Calculated properties

Calculations on Nb_Ir in IrAl(110) (Al/Ir-terminated, site depth 2.3 Å) with BEEF-vdW on rescaled rev-vdW-DF2 geometries (remark: the same calculation in rev-vdW-DF2 missed its lab check on pure metals) yield a substitutional formation energy E_form (Nb supplied by solid niobium, Ir removed to solid iridium) of 1.67 eV and a ΔE_seg (this site minus the equivalent site at 4.4 Å depth) of -0.97 eV. With rev-vdW-DF2, we obtain for Pd_Co in CoSi2(111) (Si-terminated, site depth 0.7 Å) (remark: this method missed its lab check on pure metals; the thin clean slab is slightly more stable with its upper planes slid) a formation energy of substitutional Pd on the Co site, referenced to solid Pd and ferromagnetic solid Co of 0.09 eV and a ΔE_seg (this site minus the equivalent site at 3.8 Å depth) of -0.60 eV. With rev-vdW-DF2, we obtain for Hf substituting for one Si atom 2.7 Å below the Si-terminated (10-11) surface of MoSi2 in its hexagonal form (remark: this method missed its lab check on pure metals) a substitutional formation energy E_form (Hf supplied by solid hafnium, Si removed to solid silicon) of 0.91 eV and a ΔE_seg (this site minus the equivalent site at 4.5 Å depth) of -0.42 eV. Calculations on Hf_Ti in TiSi(210) (Si/Ti-terminated, site depth 5.1 Å) (unit-cell axes b < c < a) with RPBE on rescaled rev-vdW-DF2 geometries (remark: the same calculation in rev-vdW-DF2 missed its lab check on pure metals) yield a substitutional formation energy E_form (Hf supplied by solid hafnium, Ti removed to solid titanium) of 0.09 eV. With rev-vdW-DF2, we obtain for Nb in place of one Ru atom 2.1 Å below the Ru(0001) surface (remark: this method missed its lab check on pure metals) a substitutional formation energy E_form (Nb supplied by solid niobium, Ru removed to solid ruthenium) of -0.96 eV and a ΔE_seg (this site minus the equivalent site at 4.2 Å depth) of -0.47 eV. Calculations on Rh substituting for one Si atom in the top layer of the Co/Si-terminated CoSi(100) surface with rev-vdW-DF2 (remark: this method missed its lab check on pure metals; the clean slab may be magnetic) yield a substitutional formation energy E_form (Rh supplied by solid rhodium, Si removed to solid silicon) of 1.73 eV. Calculations on one Nb atom filling a single Ni vacancy 0.1 Å beneath the Ni/Si-terminated (010) facet of NiSi (axes chosen so that b < a < c) with rev-vdW-DF2 (remark: this method missed its lab check on pure metals) yield a formation energy of substitutional Nb on the Ni site, referenced to solid Nb and ferromagnetic solid Ni of 0.91 eV and a ΔE_seg (this site minus the equivalent site at 5.0 Å depth) of -1.07 eV. With r2SCAN+rVV10 on rescaled rev-vdW-DF2 geometries, we obtain for one Ag atom filling a single Si vacancy 5.1 Å beneath the Si/Ti-terminated (0001) facet of Ti5Si3 (remark: the same calculation in rev-vdW-DF2 missed its lab check on pure metals; the slab may have a lower magnetic state) a substitutional formation energy E_form (Ag supplied by solid silver, Si removed to solid silicon) of 2.97 eV. Calculations on Sb on Zr's site in amorphous Ni50Zr50 (mean over sites) with PBEsol on r2SCAN geometries (remark: not checked against measurements; a learned potential made the glass; only 2 sites gave a value) yield a substitution energy relative to bulk Sb and bulk Zr of -0.69 eV. Calculations on Ni(100) (FM state) with Sn on one Ni site 1.7 Å deep with BEEF-vdW on rescaled rev-vdW-DF2 geometries (remark: the same calculation in rev-vdW-DF2 missed its lab check on pure metals) yield an E_f(Sn_Ni) with μ_Sn from bulk α-Sn and μ_Ni from ferromagnetic bulk Ni of -0.03 eV and a ΔE_seg (this site minus the equivalent site at 5.2 Å depth) of 0.08 eV. With PBEsol on r2SCAN geometries, we obtain for substitutional Au on the Ru site in amorphous Ru50Zr50 (mean of the per-site values) (remark: not checked against measurements; a learned potential made the glass) a substitution energy relative to bulk Au and bulk Ru of -0.49 eV. Calculations on Pd_Pt in PtSi(011) (Si-terminated, site depth 4.0 Å) (axes chosen so that b < a < c) with r2SCAN+rVV10 on rescaled rev-vdW-DF2 geometries (remark: the same calculation in rev-vdW-DF2 missed its lab check on pure metals) yield a substitutional formation energy E_form (Pd supplied by solid palladium, Pt removed to solid platinum) of 0.25 eV.